Calculated properties

With transition-state theory on r2SCAN+rVV10, we obtain for the reaction O-Ta(NMe2)4* + H2 → O-TaH(NMe2)3* + HNMe2 (co-reactant's ligand exchange; following O-H* + Ta(NMe2)5 → O-Ta(NMe2)4* + HNMe2; the grafted Ta is bonded to one O of the surface) on SiO2(101) (α-cristobalite, 4.9 single silanols/nm²) (computational cell spanning 1.63 nm^2) (remark: this method missed its lab check on barriers) a common logarithm of the reaction rate in s⁻¹ per open site under 1 Torr of reactant gas at 100 °C of -8.4, a common logarithm of the reaction rate in s⁻¹ per open site under 1 Torr of reactant gas at 200 °C of -5.9, a common logarithm of the reaction rate in s⁻¹ per open site under 1 Torr of reactant gas at 300 °C of -4.2 and a common logarithm of the reaction rate in s⁻¹ per open site under 1 Torr of reactant gas at 400 °C of -3.1.

Calculations on the reaction SiCl4(g) + H* → SiCl3* + HCl(g) (exchange with a surface group; the two bonds swap partners) at a surface Si atom on Si(001)-(2×1):H (2.36 nm² simulation cell) with transition-state theory on ωB97M-V//r2SCAN+rVV10 with a CCSD(T) cluster correction (remark: not checked against measurements; another reaction may be faster) yield a common logarithm of the barrier-crossing frequency per free site, in s⁻¹, from the gas at 1 Torr and 400 °C of -11.8, a common logarithm of the barrier-crossing frequency per free site, in s⁻¹, from the gas at 1 Torr and 600 °C of -8.5, a common logarithm of the barrier-crossing frequency per free site, in s⁻¹, from the gas at 1 Torr and 800 °C of -6.3, a common logarithm of the barrier-crossing frequency per free site, in s⁻¹, from the gas at 1 Torr and 1000 °C of -4.8, a log₁₀ of the first-order rate constant for reaction from the adsorbed state, in s⁻¹, at 400 °C of -3.5 and a log₁₀ of the first-order rate constant for reaction from the adsorbed state, in s⁻¹, at 600 °C of 0.3.

Calculations on the reaction GeH3SiH3(g) → GeH3* + SiH3* (dissociative adsorption) at the two atoms of one dimer (bare Ge and bare Ge) on Ge(001)-(2×1) with all other surface sites capped by H (2.56 nm² simulation cell) with transition-state theory on HSE06-D3(BJ)//r2SCAN+rVV10 with a ωB97M-V cluster correction (remark: r2SCAN+rVV10 missed its lab check on barriers) yield a common logarithm of the barrier-crossing frequency per free site, in s⁻¹, from the gas at 1 Torr and 300 °C of 1.7, a common logarithm of the barrier-crossing frequency per free site, in s⁻¹, from the gas at 1 Torr and 400 °C of 1.6, a common logarithm of the barrier-crossing frequency per free site, in s⁻¹, from the gas at 1 Torr and 500 °C of 1.6, a log₁₀ of the first-order rate constant for reaction from the adsorbed state, in s⁻¹, at 300 °C of 7.5, a log₁₀ of the first-order rate constant for reaction from the adsorbed state, in s⁻¹, at 400 °C of 8.2 and a log₁₀ of the first-order rate constant for reaction from the adsorbed state, in s⁻¹, at 500 °C of 8.7.

With transition-state theory on HSE06-D3(BJ)//r2SCAN+rVV10 with a CCSD(T) cluster correction, we obtain for the etch step (*N)Si(OH)3 + H2O(g) → *NH + Si(OH)4(g) (H2O breaking the last Si-N back bond; once the site has reacted with 2 H2O) on β-Si3N4(0001) surface with 6.0 OH groups and 6.0 NH groups per nm² (lateral cell size: 1.50 nm²) (remark: r2SCAN+rVV10 missed its lab check on barriers; the reference surface relaxed to a lower form; the surface is metastable, as it has a lower form) a log10 of the elementary-step rate per free surface site in s⁻¹ from the gas at p = 1 Torr and T = 25 °C of -23.2, a log10 of the elementary-step rate per free surface site in s⁻¹ from the gas at p = 1 Torr and T = 250 °C of -12.6, a log10 of the elementary-step rate per free surface site in s⁻¹ from the gas at p = 1 Torr and T = 600 °C of -6.9, a base-10 logarithm of the first-order rate constant in s⁻¹ for reaction of the adsorbed reactant at 25 °C of -21.2, a base-10 logarithm of the first-order rate constant in s⁻¹ for reaction of the adsorbed reactant at 250 °C of -6.9 and a base-10 logarithm of the first-order rate constant in s⁻¹ for reaction of the adsorbed reactant at 600 °C of 0.8.